{"formula": "SnGe", "sg": "F-43m", "case": "(100) surface", "xc": "r2SCAN+rVV10", "surface formation energy [J m-2]": 0.97}
{"formula": "BaBe2N2", "sg": "I4/mcm", "case": "(001) surface", "xc": "r²SCAN", "surface formation energy [J m-2]": 0.84}
{"formula": "perovskite RuYO3", "case": "(201) slab", "xc": "r²SCAN", "remark": "may be polar", "surface formation energy [J m-2]": 1.63}
{"formula": "Lu2CdS4", "sg": "Fd-3m", "case": "(100) surface", "xc": "r²SCAN", "surface formation energy [J m-2]": 0.72}
{"formula": "SnZn2SiN4", "sg": "Pc", "case": "(210) slab", "xc": "r²SCAN", "remark": "may be polar", "surface formation energy [J m-2]": 1.86}
{"formula": "RhAsS", "sg": "P213", "case": "(100) slab", "xc": "r2SCAN+rVV10", "surface formation energy [J m-2]": 1.48}
{"formula": "CoLu3C4", "sg": "Immm", "case": "(114) slab", "xc": "r²SCAN", "surface formation energy [J m-2]": 1.72}
{"formula": "CaNiBN", "sg": "P4/nmm", "case": "(001) surface, no spin", "xc": "r²SCAN", "surface formation energy [J m-2]": 0.78}
{"formula": "double perovskite TaScCa2O6", "case": "(001) slab", "xc": "r2SCAN+U+rVV10", "surface formation energy [J m-2]": 1.56}
{"formula": "Rb2InGe4As7", "sg": "Cm", "case": "(401) surface", "xc": "r2SCAN+rVV10", "surface formation energy [J m-2]": 0.46}
{"formula": "Ga7ScAg16B8Se32", "sg": "I-4", "case": "(103) slab", "xc": "r²SCAN", "remark": "may be polar", "surface formation energy [J m-2]": 0.51}
{"formula": "InI2Br", "sg": "P1", "case": "(10-2) slab", "xc": "r2SCAN+rVV10", "surface formation energy [J m-2]": 0.19}